Sn3PtS6Se2 (P3m1, trigonal), +2.4% uniaxial deformation along [11-20]; rVV10; lowest optical phonon at the zone centre (negative if imaginary): 15.92 cm⁻¹
Ti2SnN (R3m, rhombohedral); r2SCAN; density of states within about 0.2 eV of the Fermi level: 0.574 states/eV per atom; mean Fermi velocity: 3.850 10⁵ m/s; Drude plasma energy (mean over directions): 4.529 eV; Drude plasma energy (in the basal plane): 5.207 eV; Drude plasma energy (along c): 2.705 eV; resistivity times mean free path, ρλ (mean over directions): 12.33 10⁻¹⁶ Ω m²
Pt5Au (P4/mmm, tetragonal); PET-OMat-S (machine-learned potential) (remark: without LO-TO splitting); highest zone-center phonon: 176 cm-1
PtPbF6 (R-3, rhombohedral); r²SCAN0; calculated band gap: 5.40 eV
A15 Cr3Si; LDA; density of states within about 0.2 eV of the Fermi level: 0.661 states/eV per atom
MgYFe4 (F-43m, cubic); PET-OMat-S (machine-learned potential); lowest optical phonon at the zone centre (negative if imaginary): 159.2 cm⁻¹
WPtNi (I4mm, tetragonal); MACE-MPA-0 (machine-learned potential); formation energy: -0.15 eV/atom
TaCu2 (I4/mmm); PBEsol; resistivity times mean free path, ρλ (mean over directions): 5.664 10⁻¹⁶ Ω m²; resistivity times mean free path, ρλ (in the basal plane): 4.937 10⁻¹⁶ Ω m²; resistivity times mean free path, ρλ (along c): 8.026 10⁻¹⁶ Ω m²; Poisson's ratio (Hill average): 0.363; longitudinal speed of sound in a polycrystal: 4.515 km/s; transverse speed of sound in a polycrystal: 2.092 km/s
BaLuCuSe3 (Cmcm, orthorhombic); PBEsol (remark: doubtful); mean electronic relative permittivity: 8.011; long-wavelength refractive index (mean over directions): 2.830
BaCaW2O8 (I-4, tetragonal); HSE12s (remark: doubtful: it includes the strain energy of another functional's geometry); energy of mixing from BaWO4 and CaWO4 in the I41/a structure: 34.47 meV/atom
HfTa3Rh4 (Cm, monoclinic), -0.8% (001) biaxial strain; PBEsol; volume: 15.8 Å³/atom
TiNb3C3 (R3m, rhombohedral); PBEsol (remark: without LO-TO splitting); highest zone-center phonon: 689 cm-1
NiCoS2 (P-4m2); HSE06 (remark: not the ground state); calculated band gap: 0.00 eV
BaBi2O4 (C2/m, monoclinic); r2SCAN (remark: without LO-TO splitting); highest zone-center phonon: 523 cm-1
TaS2IBr (P-1, triclinic); HSE06+D3; calculated band gap: 2.39 eV
Ti3ZnGa3Ge2 (P-62m, hexagonal); AM05; formation energy: -0.33 eV/atom
TiMoGe (Pmm2, orthorhombic); PBEsol; formation energy: -0.47 eV/atom
BaCaZn2Al2 (P-3m1, trigonal); PBEsol; volume: 24.3 Å³/atom
Zr3CoNi2Si3 (P-62m); PBEsol; lowest optical phonon at the zone centre (negative if imaginary): 151.1 cm⁻¹; resistivity from phonons at 300 K (in the basal plane): 120.7 μΩ cm; resistivity from phonons at 300 K (along c): 118.2 μΩ cm; electron-phonon coupling constant λ: 0.574; electrons' mean free path at 300 K: 2.837 nm
La6Tl3In (Pmm2); PET-MAD-S 1.6 (machine-learned potential); formation energy: -0.47 eV/atom
Ti2Pd2GeSi (R3m, rhombohedral); LDA; formation energy: -0.71 eV/atom
BeHgZnTe3 (Imm2, orthorhombic); MACE-MPA-0 (machine-learned potential); bulk modulus: 48 GPa
ScAlTa2O8 (Imm2, orthorhombic); PET-OMat-S (machine-learned potential); volume: 11.4 Å³/atom
NaAgZnSiTe4 (I-4); PBEsol; lowest optical phonon at the zone centre (negative if imaginary): 12.96 cm⁻¹
LiTl2AlF6 (Fm-3m, cubic); WC; hole mass (harmonic mean over directions): 0.996 m_e
CaSO4 (I41/amd); HSEsol; calculated band gap: 7.94 eV
AlFBrI (R3m); HSE06+D3; calculated smallest direct gap: 2.118 eV
GeSi5 (P3m1), at 0.5 GPa; PET-MAD-S 1.6 (machine-learned potential); mean lattice thermal conductivity at 300 K: 70.89 W/(m K); lattice thermal conductivity across the c axis at 300 K: 81.20 W/(m K); lattice thermal conductivity along the c axis at 300 K: 50.25 W/(m K); mean lattice thermal conductivity at 300 K with a single isotope of each element: 80.15 W/(m K)
BaSnF6 (R-3m), +2% uniaxial strain along [11-20], other dimensions held; r2SCAN; mean distance to the nearest neighbour: 2.075 Å; shortest distance from Sn to its first shell of neighbours: 1.974 Å; longest distance from Sn to its first shell of neighbours: 1.975 Å
NiAs-type MgSe; LDA; elastic constant C33: 150.7 GPa; elastic constant C44: 32.62 GPa; Poisson's ratio (Hill average): 0.271; longitudinal speed of sound in a polycrystal: 5.236 km/s; transverse speed of sound in a polycrystal: 2.933 km/s; elastic Debye temperature: 359.7 K
Heusler TiCo2Al (Fm-3m), +2.4% biaxial strain in the (001) plane; BLYP; volume: 13.1 Å³/atom
BiSbSeTe2 (P2/m, monoclinic), +1.5% [010] uniaxial strain, lateral dimensions fixed; HSE06+D3(BJ); calculated band gap: 0.19 eV